| Formula | Space group | System | Method | Electronic density of states near the Fermi level (within about 0.4 eV) [states/eV per atom] |
|---|---|---|---|---|
| YScSb2 | #164 | neutral Y monovacancy, 36-atom cell | DFT (PBEsol) | 0.323 |
| anti-ThCr2Si2-type La2BiO2 | - | Sc substitutional on La, 1 in 10 | mBEEF | 0.166 |